Simulation summary

ilmenite-type nickel(II) titanate, W substitutional on Ti (WTi), sublattice concentration 1/8 by DFT-r2SCAN (remark: not the ground state; doubtful) => substitution energy 4.47 eV
Sc2Rh5GaB2 [P4/mbm], C substituting for B, 1 in 8 by PET-MAD-S 1.6 (machine-learned potential) => substitution energy 2.11 eV